Calculated properties

With PBEsol at r²SCAN's lattice, we obtain for the boron-nitrogen pair (B_Si–N_C) in 4H-SiC (4H polytype, charge 0, C3v symmetry, atom: the defect's B, with 3 C as neighbours) a highest single-atom vibrational wavenumber with all other atoms frozen of 736 cm-1.